First-principles data

Q: What does DD-PBE0 on HSE06 geometries give for a B-on-N antisite (B_N) in cubic BN (charge 0, spin 1, about Cs symmetry, nucleus: B with 3 N at 1.53 to 1.55 Å and 1 B at 1.73 Å, 1.73 Å from the atom with the most spin, mean of 2 alike) (remark: the ground state is unsure)?
A: The isotropic ¹¹B hyperfine coupling constant is 47.5 MHz, the ¹¹B anisotropic hyperfine constant b (A∥ = a + 2b) is 13.6 MHz, the e²qQ/h for ¹¹B is 0.40 MHz and the net spin within the atom's Voronoi cell is 0.263 electrons.